Calculated properties

MgCd₂Zn₃Te₆ (Cm, no. 8), -2.25% isotropic strain within the (010) plane | r2SCAN | mean electron effective mass 0.13 m_e